Task: estimate the r2SCAN meta-GGA result for SnTi2ZrC (space group P4/mmm, no. 123).
Answer: unscreened free-carrier plasma energy ħω_p 1.94 eV, lowest bulk plasmon energy 17.24 eV, solar energy absorption of an opaque layer 49 %, visible light transmission (VLT) through a 10 nm film 23 % and average imaginary part of the interband relative permittivity (800–2500 nm) 31

Task: estimate the r2SCAN meta-GGA result for ScTi2Nb (space group P4/mmm).
Answer: unscreened free-carrier plasma energy ħω_p 3.26 eV, smallest principal value of unscreened ħω_p 2.99 eV, lowest bulk plasmon energy 12.89 eV, solar energy absorption of an opaque layer 41 %, visible light transmission (VLT) through a 10 nm film 24 % and spectral width of the indefinite-permittivity range 0.00 eV

Q: What does r2SCAN meta-GGA give for Pt4MgLa (space group F-43m, no. 216)?
A: The unscreened free-carrier plasma energy ħω_p is 4.37 eV, the lowest bulk plasmon energy is 12.54 eV, the solar energy absorption of an opaque layer is 41 %, the visible light transmission (VLT) through a 10 nm film is 24 % and the average imaginary part of the interband relative permittivity (800–2500 nm) is 38.

Q: What does r2SCAN meta-GGA give for Al5Sc4Y (space group P4/mmm, no. 123)?
A: The unscreened free-carrier plasma energy ħω_p is 3.32 eV, the smallest principal value of unscreened ħω_p is 2.88 eV, the lowest bulk plasmon energy is 14.33 eV, the plasmonic quality factor −ε_1/ε_2 at 633 nm is 0.05, the solar energy absorption of an opaque layer is 43 % and the visible light transmission (VLT) through a 10 nm film is 17 %.

Q: What does r2SCAN meta-GGA give for Pt3Ni (space group C2/m, no. 12)?
A: The unscreened free-carrier plasma energy ħω_p is 6.11 eV, the smallest principal value of unscreened ħω_p is 4.46 eV, the plasmonic quality factor −ε_1/ε_2 at 633 nm is 0.73, the solar energy absorption of an opaque layer is 25 %, the visible light transmission (VLT) through a 10 nm film is 17 % and the spectral width of the indefinite-permittivity range is 0.00 eV.

Q: What does r2SCAN meta-GGA give for Ni4BaP2 (space group R-3m, no. 166)?
A: The unscreened free-carrier plasma energy ħω_p is 4.18 eV, the smallest principal value of unscreened ħω_p is 2.64 eV, the lowest bulk plasmon energy is 13.04 eV, the plasmonic quality factor −ε_1/ε_2 at 633 nm is 0.25, the solar energy absorption of an opaque layer is 44 % and the visible light transmission (VLT) through a 10 nm film is 41 %.

Q: What does r2SCAN meta-GGA give for Ni4Si (space group I4/m, no. 87)?
A: The unscreened free-carrier plasma energy ħω_p is 4.56 eV, the smallest principal value of unscreened ħω_p is 4.23 eV, the lowest bulk plasmon energy is 19.31 eV, the plasmonic quality factor −ε_1/ε_2 at 633 nm is 0.57, the solar energy absorption of an opaque layer is 34 % and the visible light transmission (VLT) through a 10 nm film is 27 %.

Q: What does r2SCAN meta-GGA give for Ti2Nb3Ru (space group P63/mmc)?
A: The unscreened free-carrier plasma energy ħω_p is 3.12 eV, the smallest principal value of unscreened ħω_p is 2.42 eV, the lowest bulk plasmon energy is 18.25 eV, the plasmonic quality factor −ε_1/ε_2 at 633 nm is 0.22, the solar energy absorption of an opaque layer is 36 % and the visible light transmission (VLT) through a 10 nm film is 18 %.

Q: What does r2SCAN meta-GGA give for In3ZnY3Ge2 (space group P-62m, no. 189)?
A: The unscreened free-carrier plasma energy ħω_p is 2.69 eV, the lowest bulk plasmon energy is 13.63 eV, the solar energy absorption of an opaque layer is 41 %, the visible light transmission (VLT) through a 10 nm film is 17 %, the spectral width of the indefinite-permittivity range is 0.00 eV and the average imaginary part of the interband relative permittivity (800–2500 nm) is 38.

Q: What does r2SCAN meta-GGA give for Y2Ge (space group Cmcm, no. 63)?
A: The unscreened free-carrier plasma energy ħω_p is 1.68 eV, the smallest principal value of unscreened ħω_p is 1.45 eV, the lowest bulk plasmon energy is 14.27 eV, the solar energy absorption of an opaque layer is 50 %, the visible light transmission (VLT) through a 10 nm film is 23 % and the spectral width of the indefinite-permittivity range is 0.00 eV.

Q: What does r2SCAN meta-GGA give for In4ZnAg3Sr2 (space group P-4m2, no. 115)?
A: The unscreened free-carrier plasma energy ħω_p is 5.34 eV, the smallest principal value of unscreened ħω_p is 4.11 eV, the lowest bulk plasmon energy is 10.07 eV, the plasmonic quality factor −ε_1/ε_2 at 633 nm is 0.94, the solar energy absorption of an opaque layer is 30 % and the visible light transmission (VLT) through a 10 nm film is 35 %.

Q: What does r2SCAN meta-GGA give for NbRh3Ba4O12 (space group R-3m, no. 166)?
A: The unscreened free-carrier plasma energy ħω_p is 0.17 eV, the lowest bulk plasmon energy is 1.55 eV, the optical transparency window width ΔE above the plasmon is 1.20 eV, the solar energy absorption of an opaque layer is 76 %, the visible light transmission (VLT) through a 10 nm film is 86 % and the spectral width of the indefinite-permittivity range is 0.22 eV.

Q: What does r2SCAN meta-GGA give for La2Y2In (space group R-3m)?
A: The unscreened free-carrier plasma energy ħω_p is 2.79 eV, the smallest principal value of unscreened ħω_p is 2.13 eV, the lowest bulk plasmon energy is 11.12 eV, the plasmonic quality factor −ε_1/ε_2 at 633 nm is 0.24, the solar energy absorption of an opaque layer is 39 % and the visible light transmission (VLT) through a 10 nm film is 20 %.

Q: What does r2SCAN meta-GGA give for ScMg5Au6 (space group Immm)?
A: The unscreened free-carrier plasma energy ħω_p is 6.18 eV, the smallest principal value of unscreened ħω_p is 5.64 eV, the lowest bulk plasmon energy is 8.87 eV, the plasmonic quality factor −ε_1/ε_2 at 633 nm is 1.5, the solar energy absorption of an opaque layer is 19 % and the visible light transmission (VLT) through a 10 nm film is 28 %.

Q: What does r2SCAN meta-GGA give for AgNi2Y2 (space group P4/mbm, no. 127)?
A: The unscreened free-carrier plasma energy ħω_p is 3.61 eV, the smallest principal value of unscreened ħω_p is 3.50 eV, the lowest bulk plasmon energy is 12.31 eV, the plasmonic quality factor −ε_1/ε_2 at 633 nm is 0.28, the solar energy absorption of an opaque layer is 37 % and the visible light transmission (VLT) through a 10 nm film is 26 %.

Q: What does r2SCAN meta-GGA give for Pd2CoZr6 (space group P-62m, no. 189)?
A: The unscreened free-carrier plasma energy ħω_p is 2.92 eV, the smallest principal value of unscreened ħω_p is 2.13 eV, the lowest bulk plasmon energy is 12.29 eV, the plasmonic quality factor −ε_1/ε_2 at 633 nm is 0.25, the solar energy absorption of an opaque layer is 36 % and the visible light transmission (VLT) through a 10 nm film is 21 %.